Measurements on SrO2 (I4/mmm) find a density of 4.78 g/cm³ (tetragonal, 298 K). Within r2SCAN meta-GGA, SrO$_2$ (I4/mmm) is found to have a volumetric mass density of 4.76 g/cm³, a formation energy with respect to competing phases of 9 meV atom⁻¹ and an energy of cohesion of 4.58 eV/atom.